DFT results

At the r²SCAN level, Si substituting for In in InGaAl2O6 (R3m) (1 in 4) shows an a-axis length of 3.131 angstrom, a unit-cell parameter c of 35.63 angstrom, an average distance from the dopant site to its 6 nearest neighbors of 1.839 angstrom and an atomic volume change ΔΩ/Ω_0 of -2.070 %. At the r²SCAN level, a gold-on-palladium substitution (next to 2 Mn, 2 Ni and 8 Pd) in Mn-Pd-Ni compound MnPd6Ni (P4/mmm, no. 123) (1 in every 24 substituted) shows an a-axis length of 3.873 angstrom, a unit-cell parameter c of 7.769 angstrom and an average distance from the dopant site to its 12 nearest neighbors of 2.762 angstrom.